Crystal & Space group & Case & Functional & Remark & Result & experimental value \\
\hline
2H-carborundum & P6₃mc & Au incorporated on the Si sublattice (AuSi), 6.25% Au substitution & r²SCAN & - & a 3.102 Å; lattice parameter c 5.104 Å; mean dopant–neighbour distance over the 4 closest atoms 2.145 Å; relative variation of the volume per atom 2.885 % & - \\
orthorhombic Au₅Ba₂Pt₅ & Pmmm & Cu incorporated on the Au sublattice (CuAu) (6-fold site), 1 in every 10 substituted & r²SCAN & - & a 4.439 Å; unit cell dimension b 5.612 Å; lattice parameter c 9.809 Å; mean dopant–neighbour distance over the 6 closest atoms 2.679 Å; relative variation of the volume per atom -1.199 % & - \\
KNa2BiBr6 & R3 & Zn substituting for Na (site 2 of 2), 1 in 6 & HSE06 & - & a 7.605 Å; lattice parameter c 20.75 Å; mean dopant–neighbour distance over the 6 closest atoms 3.039 Å; relative variation of the volume per atom -0.160 % & - \\
4Ha-niobium(IV) selenide & - & - & r2SCAN+D3(BJ) & - & a 3.460 Å; lattice parameter c 25.34 Å & a = 3.449, c = 25.19 Å (layered hexagonal) \\
IrSn & P-3m1 & Ni substituting for Sn, 1 in 18 & r²SCAN & - & a 3.962 Å; lattice parameter c 5.636 Å; mean dopant–neighbour distance over the 6 closest atoms 2.558 Å; relative variation of the volume per atom -1.330 % & - \\
hexagonal yttrium disilicide (YSi₂) & P6/mmm & Na incorporated on the Si sublattice (NaSi), 2.78% Na substitution & r²SCAN & - & a 4.112 Å; lattice parameter c 3.963 Å; mean dopant–neighbour distance over the 3 closest atoms 2.586 Å; relative variation of the volume per atom 1.064 % & - \\
LaPtGeN & P4/nmm & - & PBEsol & - & a 3.956 Å; lattice parameter c 8.793 Å; density ρ 10.15 g/cm^3; average distance from each atom to its closest neighbor 2.140 Å; mean Pt–neighbor distance (8 nearest neighbors) 2.638 Å & - \\
orthorhombic AGS (AgGaS₂) & Fdd2 & - & HSE06 & - & a 8.150 Å; unit cell dimension b 8.152 Å; lattice parameter c 10.46 Å; density ρ 4.620 g/cm^3; average distance from each atom to its closest neighbor 2.359 Å; mean Ga–neighbor distance (4 nearest neighbors) 2.289 Å & AgGaS2 (chalcopyrite, I-42d): density = 4.72 g/cm³ (X-ray) \\
monoclinic Ag₂GeSeTe₂ & Cm & Bi incorporated on the Te sublattice (BiTe), 1 in every 12 substituted & r²SCAN & - & a 7.533 Å; unit cell dimension b 13.21 Å; lattice parameter c 7.109 Å; mean dopant–neighbour distance over the 4 closest atoms 2.792 Å; relative variation of the volume per atom 0.209 % & - \\
monoclinic Ge₃Se₈Sn & C2 & I incorporated on the Se sublattice (ISe) (site 4 of 4), 1 in every 24 substituted & r²SCAN & - & a 8.490 Å; unit cell dimension b 9.712 Å; lattice parameter c 8.746 Å; mean dopant–neighbour distance over the 2 closest atoms 2.859 Å; relative variation of the volume per atom 2.360 % & - \\
cubic MgRu₂Ta & Fm-3m & - & r²SCAN & - & a 6.224 Å & - \\
monoclinic Ba₃Ga₂Zn₄ & C2/m & Ge incorporated on the Ga sublattice (GeGa), 16.7% Ge substitution & r²SCAN & doubtful: differences from other cells or methods may come from unequal k-meshes, smearings or other settings & a 12.53 Å; unit cell dimension b 4.466 Å; lattice parameter c 9.216 Å; mean dopant–neighbour distance over the 3 closest atoms 2.527 Å & - \\